Mg$_2$Zr$_3$Pd$_3$ (P6$_3$/mcm, No. 193), neutral palladium vacancy, supercell size: 32 atoms | r2SCAN | mean radial displacement of the defect's first coordination shell (positive outward) 0.009 Å | largest atomic shift in the host crystal 0.122 Å
GaAl6As7 (R3), neutral As vacancy (site 2 of 3), 56-atom cell | HSE06+SOC | computed largest energy gap near the Fermi level 1.001 eV | M$_{tot}$ per cell 0.998 Bohr magnetons | maximum local spin moment 0.234 Bohr magnetons | highest atom-resolved orbital moment m$_L$ in absolute value 0.000 Bohr magnetons
Ti$_2$Pt$_2$GeSi (R3m, No. 160), neutral platinum on the silicon site (site 1 of 2), 48-atom cell, μ$_i$ = μ$_i$(pure element) | PBEsol | formation energy E$_f$ 2.66 eV
Sr$_2$Au$_2$PAs (P$\bar{6}$m2, No. 187), neutral phosphorus on the arsenic site, supercell size: 24 atoms | HSE06 | computed energy gap between occupied and unoccupied states 0.000 eV
AgSbSe$_3$ (C2/m, No. 12) | HSE06 (remark: doubtful: it includes the strain energy of another functional's geometry) | formation energy per atom -0.12 eV/atom
Cs$_4$CdHgTe$_4$ (I222, No. 23) | PBEsol+D3 | direction-averaged hole mass m$_h$ (harmonic mean) 1.334 m0
In4Ga2Te3Se3 (Cm), sheet, 1 layer | rVV10 | formation energy per atom -0.30 eV/atom
BaCaRu$_2$O$_8$ (R$\bar{3}$, No. 148), neutral interstitial hydrogen, supercell size: 36 atoms | PBEsol (remark: doubtful) | M$_{tot}$ per cell 7 Bohr magnetons | maximum local spin moment 0.850 Bohr magnetons
W$_2$TiMoTe$_8$ (Pmm2, No. 25), antimony substitutional on titanium, 1 of 4 replaced | r²SCAN+rVV10 | DOS within ~0.4 eV of E$_F$ 0.345 states/eV per atom
Ni$_5$InP (P4/mmm, No. 123), neutral nickel vacancy (12-fold site), 28-atom cell, μ$_i$ = μ$_i$(pure element) | PBEsol | formation energy E$_f$ 0.69 eV
hexagonal zirconium monoxide(10$\bar{1}$1) surface, 10.4 Å thick | r2SCAN | WF 3.14 eV
CsCl-type RuSi (Pm-3m) | BEEF-vdW | DOS within ~0.4 eV of E$_F$ 0.165 states/eV per atom